Calculated properties

Compound	Symmetry	Functional	Result
tetragonal HfMn₂Ni₉	P4/mmm, #123	GGA-PBEsol	bulk modulus 200 GPa
C3H5Br5NNb	Pna21	HISS	calculated Eg^dir 3.078 eV